When SbBN2 (P-4m2) is calculated with GGA-PBE (remark: doubtful: it relaxed to a cell whose proportions differ from the given one's by over 8%), the average volume per atom is 11 Å³/atom.

When tetragonal ordered Ga₀.₅Al₀.₅N (P4/mmm) (biaxially strained by +2.4% in the (001) plane) is calculated with GGA-PBEsol, the average volume per atom is 9 Å³/atom.